Simulation summary

We ran optB88-vdW//rev-vdW-DF2 on Ir(acac)3* → Ir(CH₃C(O)CC(CH₃)O)(acac)2* + H* on Zn-modified Ir(111) (Zn coverage 15.5 nm⁻²) (1.61 nm² cell, acac: acetylacetonate) (remark: the same calculation in rev-vdW-DF2 missed its lab check on clean surfaces' barriers; the barrier may be too high, as the path starts above the reactants' lowest state) and found that its intrinsic activation energy of the surface step, from the adsorbed reactant is 2.43 eV and its TS energy vs. gas-phase reactant is 1.72 eV.
When the ring-opening step cyclo[CCCCHCHCH]* -> CCHCHCHCC* on the Rh(100) surface is calculated with rev-vdW-DF2 (remark: this method missed its lab check), the intrinsic activation energy of the surface step, from the adsorbed reactant is 0.72 eV.